Computed values

compound  symmetry  system  functional  E(compound) − E(competing-phase mixture) in BEEF-vdW [meV atom⁻¹]
Hf$_2$AlC MAX phase  P6$_3$/mmc, No. 194  compare: mixture  BEEF-vdW against the same mixture relaxed again  15